At the DFT (PBE) level, the (010) surface of marcasite-type nickel diantimonide (9.6 Å thin film) shows a mean NN distance of 2.519 angstrom, a film thickness measured between the outermost atomic centers of 8.117 angstrom and a shortest interatomic contact of 2.478 angstrom.
According to DFT (PBEsol), the (001) surface of orthorhombic Ni2MnGe2 (space group Cmcm) (5.0 Å thin film) has an E_vac − E_F of 5.00 eV.
According to PW91, Ga5AlN6 (space group P3m1) has a computed largest E_g near the Fermi energy of 2.301 eV and a computed energy of the lowest unoccupied state relative to the highest occupied state of 2.301 eV.
According to DFT (PBE), monoclinic V3MoO8 (space group Cm) has a DOS near E_F (about ±0.4 eV) of 0.420 states/eV per atom, a near-E_F spin polarization of 67.97 % and a maximum local spin moment of 1.156 μB.
According to DFT (PBEsol), Cs2SnBrCl5 (space group I4mm) has a computed direct gap E_g,dir of 2.189 eV.
At the DFT (PBEsol) level, the (010) surface of monoclinic AlGaIn2As3P (space group Cm) (8.2 Å thin film) shows a computed direct gap E_g,dir of 1.299 eV.
At the MACE-MPA-0+D3(BJ) (machine-learned potential) level, AsNbO4 (space group Pmn21) shows a formation energy of -2.01 eV atom⁻¹.
According to DFT (PBEsol), Co_Pt in orthorhombic PtIr7 (space group Cmmm) (site fraction 1/4) has a substitution energy of -0.23 eV.
At the rVV10 level, a two-dimensional crystal of rhombohedral SnSb2Te4 (space group R-3m) (number of layers: 1) shows a VBM depth below vacuum of 5.11 eV.
At the DFT-LDA level, BaCaPt3O8 (space group R3m) shows a ρ_calc of 8.159 g/cm3, a unit cell dimension c of 15.70 angstrom, a mean nearest-neighbour (NN) distance of calcium for a coordination number of 6 of 2.380 angstrom and a mean nearest-neighbour (NN) distance of barium for a coordination number of 6 of 2.533 angstrom.
According to PET-OMat-S (machine-learned potential), triclinic SnGeSeS3 (space group P1) has a mean atomic volume of 29.2 Å³/atom.
According to optB88-vdW, the (111) surface of L12 Pd3La (4.8 Å thin film) has a DOS near E_F (about ±0.2 eV) of 0.360 states/eV per atom.